Calculated properties

When migration of the Zn interstitial in Mo₃Si (trimolybdenum silicide) (space group Pm-3n) is calculated with DFT (r2SCAN), the net atomic charge of Zn from Bader analysis, lowest-energy state is -0.77 e, the μ(Zn) in the lowest-energy state is 0 Bohr magnetons, the ground-state relaxation volume is 19.4 Å3, the shortest Zn-Si distance in the lowest-energy state is 2.08 Å and the shortest Zn-Mo distance in the lowest-energy state is 2.43 Å. When the reaction AlH(CH3)2* → AlH(CH3)* + CH3* on Al-terminated γ-TiAl(110) precovered with 10.2 CH3 per nm² (slab area 1.37 × 10⁻¹⁴ cm² per cell) is calculated with optB88-vdW//rev-vdW-DF2 (remark: the same calculation in rev-vdW-DF2 missed its lab check on clean surfaces' barriers; the layer has a lower arrangement that the search missed; the surface itself rearranges; the layer rearranges into a higher form than its reference, and a lower one may exist; may include a further rebuilding of the surface; it binds differently on the clean surface; the clean surface's value is doubtful), the transition-state energy relative to that on the clean surface, both referenced to the gas phase is 3.68 eV. When the band of the W-O stretch of O bonded to C and W (mixed with the symmetric W-C stretch of C bonded to Mo, O and three W; 2 modes per cell) at the reacting site after the step Mo(CO)6 → Mo(CO)5* + CO* on bare W(110) surface (computational cell 1.1 nm² in area) is calculated with r2SCAN+rVV10 (remark: such values missed their lab check in r2SCAN+rVV10; the product may have lower forms), the harmonic wavenumber of the lowest mode in the band is 344 cm^-1 and the harmonic vibrational frequency of the band's highest mode is 372 cm^-1. When Cl transfer to the surface (SiH₂Cl₂* → SiH₂Cl* + Cl*) on the Si-terminated CoSi₂(111) slab with a preadsorbed Co layer of 5.4 atoms nm⁻² (slab area 1.12 × 10⁻¹⁴ cm² per cell) is calculated with optB88-vdW//rev-vdW-DF2 (remark: the same calculation in rev-vdW-DF2 missed its lab check on clean surfaces' barriers; the barrier may be far too high, as the path may not begin at the reactant's lowest pose; the program warned about an electronic state; the clean surface was searched harder than the layer; it binds differently on the clean surface), the transition-state energy relative to that on the clean surface, both referenced to the gas phase is -1.00 eV. When gaseous Zr(CH2tBu)Cl3 (name: trichloro(neopentyl)zirconium) is calculated with binary-encounter-Bethe (BEB) theory on G0W0 levels//ωB97X-D3(BJ) (remark: not checked against measurements), the k_iz (Maxwellian, T_e = 2 eV) is 5.1e-16 m³/s, the k_iz (Maxwellian, T_e = 3 eV) is 5e-15 m³/s, the k_iz (Maxwellian, T_e = 5 eV) is 3.7e-14 m³/s and the k_iz (Maxwellian, T_e = 10 eV) is 2e-13 m³/s. We ran PBEsol ΔSCF on r2SCAN+rVV10 geometries on a surface Zr atom (bonded to 6 O, and to N of the adsorbate; 1.5 Å below the adsorbate-free surface's top heavy atom) beside the adsorbed product of the step O-Zr(C5H5)(NMe2)2* + O3 → O-Zr(C5H5)(NMe2)(NMeCH2-OOOH)* (earlier: ZrCp(NMe2)3 binds at O-H and loses NMe2 as HNMe2) on hydroxylated monoclinic ZrO₂ (-111) facet with 4.5 μ-OH groups per nm² (surface concentration Γ = 0.75 nm⁻²) (remark: its lab check passed, but had no case like this; the product may have lower forms; less sure for a transition metal in a compound) and found that its binding energy offset of the zirconium 3d5/2 photoemission peak from the substrate's own peak is -0.22 eV. We ran r2SCAN+rVV10 on an adsorbed Ti atom on free-standing monolayer 2H-WS₂ under 2% biaxial compressive strain (remark: such values missed their lab check) and found that its (2+/+) charge transition level above the VBM is -0.12 eV, its (2+/+) charge transition level below the CBM is 2.23 eV and its absolute (+2/+1) transition level (vacuum level = 0) is -5.99 eV. We ran rev-vdW-DF2 on a supported 2-atom Re cluster on hydroxylated m-HfO₂(-111) bearing 2.3 terminal and 2.3 bridging OH groups per square nanometre (lowest energy found, reactions with the surface allowed) (remark: the same calculation in r2SCAN+rVV10 missed its lab check; it reacts with the surface, and a lower structure may well be missing) and found that its formation energy per atom relative to the bulk metal is 4.12 eV and its cohesive energy per atom of the adsorbed cluster, including its bonding to the surface, vs. free atoms (positive = bound) is 3.96 eV. When N_Si–H complex near the SiO₂/Si(001) interface (model 3) (d_int = 3.9 Å (in Si, from interface #1)) is calculated with DFT (r2SCAN) (remark: one site in one model; not checked against measurements), the H binding energy for a Fermi level at the top of the Si valence band, measured from interstitial H lying 8.3 Å into the Si (positive means bound) is 2.00 eV, the BE vs. interstitial H at depth 8.3 Å in Si (E_F at Si midgap, positive = bound) is 2.38 eV and the BE vs. interstitial H at depth 8.3 Å in Si (E_F at Si CB edge, positive = bound) is 2.01 eV. When wz-CdSe (P6_3mc) with In substituting on 6.25% of the Cd sites, 1.1×10²¹ cm⁻³ (regular array of uncharged dopant atoms, r2SCAN+rVV10-optimized cell of the undoped host, spin-orbit effects omitted) is calculated with HSE06 on r2SCAN geometries (remark: not checked against measurements), the number of free electrons donated by each dopant atom is 1 and the calculated intrinsic band gap of the host material is 1.565 eV. We ran DFT (r2SCAN) on Br trapped at a vacancy of Al in OsAl (space group Pm-3m) (Br next to 8 Os and 6 Al) and found that its shortest bromine-osmium distance is 2.60 Å, its shortest bromine-aluminum distance is 3.07 Å and its distance from Br to the nearest ideal Al lattice site (vacant) is 0.00 Å. We ran DFT (r2SCAN) on H interstitial near the HfSiO₄–Si(001) interface (0.1 Å into the Si from interface 2, the lower (001) face of Si against HfSiO4, bonded to 1 O at charge +1, bonded to 1 Si at charge -1) (remark: one site in one model; a metastable level in HSE06; its rebonding leaves an atom further out short of a bond; the same calculation in HSE06 missed its lab check) and found that its (+1/0) charge transition level above the Si VBM is 0.63 eV and its (0/-1) charge transition level above the Si VBM is 0.31 eV. When migration of the Cl interstitial in CNTi₂ (space group I4₁/amd) (at rest Cl takes a site of C and pushes that atom out, at the highest saddle for diffusion in three dimensions, Cl next to 2 N and 4 Ti and 2 C, host N displaced off the lattice sites) is calculated with DFT (r2SCAN), the shortest chlorine-nitrogen distance is 1.95 Å, the shortest chlorine-titanium distance is 2.14 Å, the shortest chlorine-carbon distance is 2.28 Å, the distance from Cl to the nearest ideal N lattice site (vacant) is 1.24 Å and the chlorine hopping distance is 1.27 Å. When an In atom (with a share of the trapped electrons; neighbours O at 2.21, 2.26, 2.27 and 2.44 Å; nearest metal Zn at 2.73 Å; 2.05 Å from the defect) at an O vacancy (charge 0; the missing O was bonded to 2 In and 1 Zn; nearest metals Zn at 1.7 Å, In at 2.1 Å, In at 2.5 Å, Zn at 2.7 Å and In at 3.0 Å) in In-Zn-O in the amorphous phase (In:Zn at. ratio 5:1) is calculated with HSE06 on r2SCAN geometries (remark: such values missed their lab check, which had only other elements; a learned potential made the glass; it may ionize in a larger cell), the indium-115 quadrupolar coupling C_Q is 241 MHz and the EFG tensor asymmetry is 0.78. We ran PBE0-D3(BJ)//ωB97X-D3(BJ) on the gas-phase protolysis CrO2Cl2 + H2O2 → CrO2(OOH)Cl + HCl (remark: the same calculation in ωB97M-V missed its lab check on transition metals' reaction enthalpies) and found that its enthalpy change of the reaction at 298 K is 6.9 kJ mol⁻¹. We ran LAK on r2SCAN geometries on Si-substituted GaP (F-43m, P-site dopant fraction 6.25%, dopant concentration 1.5×10²¹ cm⁻³) (periodically doped with neutral impurities, r2SCAN cell parameters from before doping, excluding SOC) (remark: not checked against measurements) and found that its rms hole–impurity matrix element times supercell volume at momentum transfer 0.81 Å⁻¹, 0.29 eV from the band edge is 130 eV Å³. When Ag substituting for Al at the (112)[1-10] symmetric tilt grain boundary in θ-CuAl2 (one solute atom per 0.83 nm²) is calculated with RPBE (remark: not checked against measurements; the fracture surfaces are metastable), the Rice-Wang ΔW_sep per solute, most favorable free-surface site on either side of the fracture (< 0 embrittling) is -0.27 eV. When Re on Sb's site in stibnite Sb2S3 (space group Pnma) (on the 4c site with 6 S neighbours at a mean 2.84 Å) is calculated with hybrid DFT (HSE06) (remark: this charge state isn't settled), the distance between Re and its nearest neighbor S in the +5 charge state is 2.14 Å, the Re off-site displacement, q = +5 is 0.37 Å, the distance between Re and its nearest neighbor S in the +3 charge state is 2.38 Å, the Re off-site displacement, q = +3 is 0.33 Å, the distance between Re and its nearest neighbor S in the +1 charge state is 2.25 Å and the Re off-site displacement, q = +1 is 0.47 Å. When Ru(CH₃)F₄(ads) → RuF₄(ads) + CH₃(ads) on mixed-terminated (Al/Ru) RuAl(110) is calculated with optB88-vdW//rev-vdW-DF2 (remark: the same calculation in rev-vdW-DF2 missed its lab check; the barrier may be far too high, as the top wasn't joined to the reactant; no saddle, as the path falls straight to the products), the energy barrier of the proposed pathway from the adsorbed reactant is 0.65 eV. When interstitial H in amorphous In-Mg oxide (In:Mg = 5:1) (145-atom sample no. 2, Fermi level at the conduction band minimum, against ½H2) is calculated with DFT (r2SCAN) (remark: a learned potential made the glass; not checked against measurements; the trap may ionise in a larger cell; includes a lasting rearrangement of the glass), the formation energy E_f at the most favorable site for OH with two neighboring trapped electrons at charge -1 is 0.45 eV. We ran r2SCAN+rVV10//rev-vdW-DF2 on the reaction Ru(dmpd)2(g) + 7/3 H2O(g) → Ru(s) + 11/6 Hdmpd(g) + 7/6 CO2(g) + 7/3 H2(g) (Hdmpd: 2,4-dimethyl-1,3-pentadiene, dmpd: 2,4-dimethylpentadienyl) (remark: this method missed its lab check, putting depositions too far uphill) and found that its reaction energy from total electronic energies is 0.31 eV, its thermodynamic driving force as ΔG of reaction at 200 °C, each gas at 1 bar is -1.68 eV, its thermodynamic driving force as ΔG of reaction at 300 °C, each gas at 1 bar is -2.01 eV and its thermodynamic driving force as ΔG of reaction at 400 °C, each gas at 1 bar is -2.34 eV. When an H atom (neighbours In at 1.72 Å (which has 3 O), Ga at 2.01 Å (3 O); nearest O at 2.48 and 2.67 Å) at an O vacancy holding two H (charge 0; as two H on metals; the missing O was bonded to 2 In and 1 Ga; nearest metals Ga at 1.8 Å, In at 2.1 Å, In at 2.5 Å, Ga at 3.0 Å and Zn at 3.0 Å) in non-crystalline In–Ga–Zn oxide with [In]:[Ga]:[Zn] = 2:3:1 is calculated with LAK on r2SCAN geometries (remark: such values missed their lab check, which had only other elements; a learned potential made the glass), the ²H C_Q is 0.081 MHz and the EFG tensor asymmetry is 0.10. We ran DFT (r2SCAN) on B on Ga's site next to Ca on Ga's site in wurtzite GaN (space group P63mc) (charge -1, Cs symmetry, local vibrational mode: the 5th highest of 8 found about its light atoms, mostly of atoms other than the defect's B, in a phonon gap) (remark: its lab check passed, but had no case like this; the structure may be metastable in r2SCAN) and found that its mode frequency (harmonic) is 524 cm^-1 and its ν̃_harm (¹⁴N → ¹⁵N at an N 1.46 Å from the defect B) is 515 cm^-1. When an O atom (bonded to 3 Ga; 3.43 Å from the defect) at interstitial H (charge -1; as a hydroxyl; nearest metals Ga at 2.5 Å, Ga at 2.8 Å, Ga at 2.8 Å, Ga at 2.8 Å and Zn at 3.2 Å) in Ga-Zn-O in the amorphous phase (Ga:Zn at. ratio 5:1) is calculated with HSE06 on r2SCAN geometries (remark: such values missed their lab check; a learned potential made the glass; metals trap two of the electrons), the C_Q (e²qQ/h) of ¹⁷O is 4.07 MHz. When the second transition state in the aqueous cleavage of the Si-O bond of SiF3-OSi(OH)3 (a cluster model of SiO2) by acid hydrolysis with H3O⁺ (2 further explicit waters, etchant at 1 mol/L, associative path; at this point: Si-O forms) is calculated with B3LYP-D4/C-PCM, the silicon–oxygen separation along the bond to the leaving group is 1.653 Å, the modulus of the imaginary frequency ω_i is 46 cm^-1, the incipient Si–O bond length is 2.647 Å and the ∠(incoming group···central atom–leaving group) is 78 degrees. When a single Co adatom on Zn-substituted Mo(110) (Zn in 1/4 of the top layer) is calculated with transition-state theory on RPBE with r2SCAN+rVV10's prefactor (remark: not checked against measurements; the added element's arrangement is assumed; the prefactor is assumed, and may be tenfold off), the adatom-surface atom exchange rate per path at 25 °C is 0.32 s⁻¹, the adatom-surface atom exchange rate per path at 100 °C is 120 s⁻¹, the adatom-surface atom exchange rate per path at 250 °C is 110000 s⁻¹ and the adatom-surface atom exchange rate per path at 400 °C is 4.7e+06 s⁻¹. When an In atom (bonded to 6 O at 2.09 to 2.31 Å) in In-Ga-O in the amorphous phase (In:Ga at. ratio 3:1) (defect-free quenched configuration #6) is calculated with LAK on r2SCAN geometries (remark: such values missed their lab check, which had only other elements; a learned potential made the glass), the indium-115 quadrupolar coupling C_Q is 215 MHz. We ran DFT (r2SCAN) on a Ga atom (bonded to 4 O; 3.72 Å from the defect) at an O vacancy holding two H (charge +2; as one H on metal and a hydroxyl; the missing O was bonded to 3 Ga; nearest metals Ga at 2.0 Å, Ga at 2.1 Å, Ga at 2.3 Å, Ga at 2.8 Å and Ga at 3.1 Å) in In-Ga-O in the amorphous phase (In:Ga at. ratio 1:2) (remark: not checked against measurements; a learned potential made the glass; without the cell's charged background, about 0.2 eV higher per unit of positive charge; with the core hole its sign may differ) and found that its Ga 1s BE shift (initial state only) vs. mean Ga BE of the defect-free film is 0.48 eV and its initial-state Ga 1s core-level shift (CLS) from the same atom's binding energy in the pristine structure is 0.34 eV. We ran DFT (r2SCAN) on In on Zn's site next to a vacancy of Se in zinc-blende ZnSe (space group F-43m) (charge +1, atom: In with 3 Se at 2.83 to 2.84 Å and 3 Zn at 3.55 to 3.62 Å, part of the defect) and found that its ground-state q_Bader(In) is 0.54 e. When Hf replacing Y neighboring N replacing O (Hf_Y–N_O) in C-type yttrium oxide (charge +1, spin 1/2, on the Y site with 6 O at a mean 2.28 Å, about C1 symmetry, nucleus: Y with 5 O at 2.21 to 2.31 Å and 1 N at 2.50 Å, 2.5 Å from the atom with the most spin) is calculated with PBEsol on HSE06 geometries (remark: the isotropic part lacks core polarization), the A_iso(⁸⁹Y) is -10.2 MHz and the ⁸⁹Y uniaxial hyperfine constant (A∥ − a_iso)/2 is -5.56 MHz. When wurtzite-structure GaN containing 8.33 at.% zinc and 8.33 at.% hafnium relative to total cations ((0001)-oriented film at +2% biaxial strain, single Ga₄₀Zn₄Hf₄N₄₈ special quasirandom structure) is calculated with r2SCAN+rVV10, the mean Born effective charge of gallium at right angles to the c axis is 2.70 e, the average Born effective charge of Ga, ∥ c is 2.81 e, the mean Born effective charge of zinc at right angles to the c axis is 1.98 e, the average Born effective charge of Zn, ∥ c is 2.11 e, the mean Born effective charge of hafnium at right angles to the c axis is 3.46 e and the average Born effective charge of Hf, ∥ c is 4.32 e. When Mg interstitial in a-La₂Si₂O₇ (for q = +2, averaged over cells with only the lowest-energy site of each counted) is calculated with DFT (r2SCAN) (remark: a learned potential made the glass), the Bader effective charge of Mg, positive for electron loss is 1.76 e and the N↑ − N↓ is 0.0 Bohr magnetons.